1. Cu_3 on Si(111):CH₃, one CH₃ per outermost Si atom, lowest form found, unreacted with the surface: r2SCAN+rVV10 (remark: this method missed its lab check; an atom lies within the surface; may include a change of the surface itself; the lowest form lies wholly beneath the top layer; a much lower form may have been missed; rests on an intact structure that is metastable against reacting with the surface; the flat form may be barely stable, or a saddle; the flat form isn't level) Eb = [n E_adatom/slab − E_cluster/slab − (n − 1) E_slab]/n 0.10 eV, binding energy of one atom to the rest of the adsorbed cluster, relative to an isolated adatom (positive if bound) 0.24 eV
2. amorphous indium gallium oxide with an atomic In:Ga ratio of 2:1, O atom (bonded to 3 In and 1 Ga; 3.32 Å from the defect) at an O vacancy holding two H (charge +2; as one H on metal and a hydroxyl; the missing O was bonded to 2 In and 2 Ga; nearest metals Ga at 1.9 Å, In at 2.2 Å, In at 2.3 Å, Ga at 3.3 Å and Ga at 3.5 Å): r²SCAN (remark: not checked against measurements; a learned potential made the glass; without the cell's charged background, about 0.2 eV higher per unit of positive charge; with the core hole its sign may differ) initial-state O 1s core-level binding energy shift relative to the O average in the defect-free film 0.25 eV, initial-state chemical shift of the O 1s XPS binding energy from the same atom's defect-free value 0.09 eV
3. hydrogen-terminated germanium (110) with one Ge-H bond per top-layer atom, etch step (*Ge)(*GeH)2Ge(OCH3) + H2O(g) → (*Ge)(*GeH)Ge(OCH3)(OH) + *GeH2 (H2O breaking the Ge-Ge chain bond), 1.36 nm² cell: rev-vdW-DF2//r2SCAN+rVV10 (remark: r2SCAN+rVV10 missed its lab check on barriers) activation energy from the adsorbed state 1.99 eV, transition state energy ETS referenced to the free reactants 1.74 eV, ΔE‡_rev 0.76 eV, overall reaction barrier, taken as the greatest climb from any state to one after it 1.99 eV
4. cuprite Cu₂O, Mg_Cu–V_Cu pair, in its lowest form at each charge: HSE06 (remark: not checked against measurements) algebraically smallest eigenvalue of Pij, the elastic dipole tensor, in the 0 charge state (positive if the crystal expands) -16.9 eV, P2 (q = 0), elastic dipole tensor eigenvalue with P1 ≤ P2 ≤ P3 (positive for expansion) -11.9 eV, elastic dipole tensor, max. principal value (q = 0, > 0 for expansion) -10.5 eV
5. 4H-SiC, point defect Pd_Si, 4H polytype, charge 0, spin 1, on the hexagonal site of Si, about Cs symmetry, nucleus: C with 3 Si at 1.85 Å and 1 Pd at 2.08 Å, 2.08 Å from the atom with the most spin: r2SCAN on HSE06 geometries (remark: the ground state is unsure; in a test radical the isotropic part was over 25% off the all-electron value) ¹³C isotropic hyperfine parameter a_iso 31.1 MHz, b(¹³C) (where A∥ = a + 2b) 14.8 MHz
6. Si-N bond scission by aqueous HF in SiF₃-NHSiH₃ (a model cluster for Si3N4), 4 further explicit waters, etchant at 1 mol/L, associative path: PBE0-D3(BJ)/SMD//B3LYP-D4 (remark: this method missed its lab check; the change with temperature is unreliable; ωB97M-V's Si-N barriers are far below those from measured etch rates) log10 of the reaction rate per bond in 1/s from the Eyring equation at 80 °C with 1 M etchant 6.4
7. molybdenum diffusion along the (20-21)[1-210] symmetric tilt grain boundary in hexagonal close-packed ruthenium: RPBE (remark: the same calculation in r2SCAN missed its lab check) Em of the Mo–vacancy complex on Ru sites, ∥ [1-210] 1.21 eV, Em of the Mo–vacancy complex on Ru sites, ∥ [10-1-4] 2.40 eV
8. cubic RuTi (Pm-3m, No. 221), Fᵢ diffusion: PBEsol + harmonic transition-state theory on rescaled r2SCAN geometries and vibrations (remark: not checked against measurements; most of the impurity would be trapped at vacancies, so a measured diffusivity would be lower) base-10 logarithm of the diffusivity D (m²/s) at 100 °C -15.1, base-10 logarithm of the diffusivity D (m²/s) at 400 °C -11.7, base-10 logarithm of the diffusivity D (m²/s) at 800 °C -10.1, activation energy for diffusion from the Arrhenius slope at 400 °C 0.56 eV, log₁₀[D₀/(m² s⁻¹)] at 400 °C -7.5
9. amorphous mixed oxide of indium, gallium and zinc in the atomic proportions 3:2:1, In atom (neighbours O at 2.00, 2.03, 2.11 and 2.14 Å; nearest metal In at 3.24 Å; 3.63 Å from the defect) at interstitial H (charge +1; as a hydroxyl; nearest metals Ga at 2.4 Å, Zn at 2.5 Å, Ga at 2.8 Å, Zn at 2.9 Å and Ga at 3.1 Å): HSE06 on r2SCAN geometries (remark: such values missed their lab check, which had only other elements; a learned potential made the glass; the sign means little, as η is near 1) ¹¹⁵In quadrupolar coupling constant C_Q -431 MHz, quadrupolar asymmetry parameter ηQ 1
10. AlP (F-43m) with Te on 3.12% of the P sites (7.6×10²⁰ cm⁻³), periodic array of neutral dopants, at the undoped r2SCAN lattice, no spin-orbit coupling: TASK on r2SCAN geometries (remark: not checked against measurements) EF relative to the CB edge (undoped host, equal number of excess electrons, jellium countercharge) 0.376 eV
11. adsorbate-free Ir (111) facet, C atom (bonded to H and 2 C, and to Ir of the surface) of intact adsorbed (1,5-cyclooctadiene)(ethylcyclopentadienyl)iridium, coverage 0.63 per nm²: PBEsol ΔSCF on r2SCAN+rVV10 geometries (remark: its lab check passed, but had no case like this; partly dissociated, with a bond stretched by over 18%) EB(C 1s) (EF = 0, calibrated to one experimental line) 283.80 eV
12. the reactant complex of the gas-phase abstraction MoHCp(CO)3 + NH2 → MoCp(CO)3 + NH3, doublet: PBE0-D3(BJ)//ωB97X-D3(BJ) (remark: not checked against measurements) ΔH_298 with respect to the isolated reactants -11.1 kJ/mol
13. bare TiC(100) surface, ordered monolayer of the phosphonic acid C12H27O3P (R-PO(OH)2 → RPO3H* + ½ H2, R = dodecyl): optB88-vdW on rev-vdW-DF2 geometries (remark: this kind of calculation missed its lab check) surface coverage that minimizes the energy per molecule (out of 3.06, 3.57 and 4.29) 3.57 molecules/nm²
14. regular Si-O bond near the interface of SiO₂-covered Si₀.₇₅Ge₀.₂₅(001) strained to the Si lattice constant, 0.8 Å into the amorphous SiO2 from interface 1, total charge 0, reaction: Si-O + NH3 → Si-NH2 + H-O: HISS (remark: one path at one site in one model; the bonds that change differ from those named; may include a change elsewhere in the stack; not checked against measurements) ΔE‡ (forward) 2.60 eV, activation energy for the reverse reaction, Ea,r 0.45 eV, energy change of the reaction (products minus reactants) 2.14 eV
15. bare ZrN(100) surface, ordered monolayer of the carboxylic acid C11H5F17O2 (R-COOH → RCOO* + ½ H2, R = 1H,1H,2H,2H-perfluorodecyl), 3.82 molecules per nm², 2 per cell: r2SCAN+rVV10 on rev-vdW-DF2 geometries (remark: not checked against measurements) ΔE_rxn per molecule (vs uncoated surface + gas, negative if favourable) -3.94 eV, WF of the uncoated surface 2.29 eV
16. oxygen vacancy with incorporated chlorine near the interface between amorphous HfO₂ and the amorphous SiO₂ beneath it, 5.5 Å into the amorphous HfO2 from interface 1: HISS (remark: one site in one model; the glass itself may hold the carrier; includes a wider rearrangement of the stack; its depth differs with its charge; the same calculation in HSE06 missed its lab check) 0/-1 trap level above the valence band edge of amorphous HfO₂ 5.83 eV